| formula | case | functional | remark | change in specific resistance relative to the clean grain boundary [fΩ m²] | Sharvin-corrected specific resistance [fΩ m²] | R̄ [%] | ballistic Landauer conductance per unit area [×10¹⁵ S/m²] |
|---|---|---|---|---|---|---|---|
| B at the Σ3 (112)[1-10] symmetric tilt grain boundary (coherent twin) in bcc W | interstitial, 1.36 solute atoms per nm² | LAK + Landauer transport | the same calculation in r2SCAN missed its lab check on pure metals' clean boundaries; may not be converged | 0.020 | 1.13 | 45.2 | 0.4006 |
| Ti at the Σ11 (332)[1-10] symmetric tilt grain boundary in fcc Al | substituting for Al, 0.89 solute atoms per nm² | r2SCAN + Landauer transport | this method missed its lab check on pure metals' clean boundaries; may not be converged | 0.090 | 0.457 | 38.8 | 0.8503 |